## orthorhombic tin(IV) oxide (Pbca)
r2SCAN+rVV10 results
D_calc: 6.66 g/cm3
atomization energy per atom: 4.94 eV per atom
experiment: SnO2 (tetragonal, P42/mnm): density = 6950 kg/m³ (293 K), cohesive energy = 4.77 eV per atom (atomization enthalpy at 298 K, thermochemical cycle)

## V3(PO4)2 (P21/c)
r²SCAN results
D_calc: 3.81 g/cm3
energy relative to competing phases: 78 meV/atom
atomization energy per atom: 5.75 eV per atom

## trigonal Ta3CdP2S2 (P-3m1)
r²SCAN results
D_calc: 8.93 g/cm3
energy relative to competing phases: 32 meV/atom
atomization energy per atom: 5.67 eV per atom
electronic DOS g(EF): 0.28 per eV per atom

## orthorhombic lead metaborate (Pccn)
r²SCAN results
D_calc: 5.74 g/cm3
energy relative to competing phases: 30 meV/atom
atomization energy per atom: 6.03 eV per atom
experiment: PbB2O4 (phase not stated): density = 5.598 g/cm³ (293 K, anhydrous)

## monoclinic Ca5InGe9O24 (Cm)
HSE06 results
D_calc: 4.92 g/cm3

## LaSi (Cmcm)
GGA-PBEsol results
D_calc: 5.61 g/cm3
energy relative to competing phases: 15 meV/atom
electronic DOS g(EF): 0.80 per eV per atom
experiment: LaSi (Pnma): density = 5.43 g/cm³ (X-ray)

## tetragonal nickel tungsten oxide (I41md)
r2SCAN+U results
D_calc: 7.83 g/cm3
energy relative to competing phases: 64 meV/atom

## hexagonal Ta4AuC3 (P63/mmc)
r²SCAN results
D_calc: 15.37 g/cm3
energy relative to competing phases: 28 meV/atom
atomization energy per atom: 7.82 eV per atom
electronic DOS g(EF): 0.41 per eV per atom

## cubic BaPb26Se27 (Fm-3m)
HSEsol results
D_calc: 8.24 g/cm3
energy relative to competing phases: 0 meV/atom

## orthorhombic KBa2AlO4 (Pnma)
r²SCAN results
D_calc: 4.85 g/cm3
energy relative to competing phases: -9 meV/atom
atomization energy per atom: 5.28 eV per atom

## monoclinic Sc6C4O (C2/m)
r²SCAN results
D_calc: 3.57 g/cm3
energy relative to competing phases: 47 meV/atom
atomization energy per atom: 6.36 eV per atom
electronic DOS g(EF): 0.04 per eV per atom

## monoclinic Cu2CdGeSe3S (Cm)
r²SCAN results
D_calc: 5.43 g/cm3
energy relative to competing phases: 9 meV/atom
atomization energy per atom: 3.35 eV per atom